- an N vacancy near the interface of Si4O5N2 on Si(001), 1.9 Å into the amorphous Si4O5N2 from interface 2, at a site bonded to 3 Si: HISS (remark: one site in one model; one charge is only metastable; a lower state of another sort isn't counted; the same calculation in HSE06 missed its lab check) ε(0/-1) − E_VBM, Si 1.76 eV
- Si2=N• dangling bond near the Si₃N₄/Si(001) interface, within non-crystalline Si₃N₄, 3.1 Å from interface no. 1: hybrid DFT (HSE06) (remark: one site in one model; one charge is only metastable; the glass itself may hold the carrier; this method missed its lab check) ε(0/-1) − E_VBM, Si -0.09 eV
- O vacancy near the interface of HfO₂/SiO₂ on the (110) surface of Si, 3.5 Å from interface 2 (first SiO₂/HfO₂ interface), on the a-HfO₂ side, 3 Hf in the site's coordination shell: DFT (r2SCAN) (remark: one site in one model; one charge is only metastable; the glass itself may hold the carrier; the defect moves or rebonds away from this site; a nearby site is lower; a lower state of another sort isn't counted; the same calculation in HSE06 missed its lab check) ε(+1/0) − E_VBM, Si 1.75 eV
- near-interface Si DB (three O back bonds) in nitrided SiO₂ on Si(001), within non-crystalline SiO₂, 5.9 Å from interface no. 1: hybrid DFT (HSE06) (remark: one site in one model; this method missed its lab check) ε(+1/0) − E_VBM, Si 0.18 eV, thermodynamic transition level (+1/0), energy below the conduction band minimum of Si 0.95 eV, (+1/0) charge transition level above the VBM of amorphous SiO₂ 3.96 eV, trap level (+1/0) below EC of a-SiO₂ 3.51 eV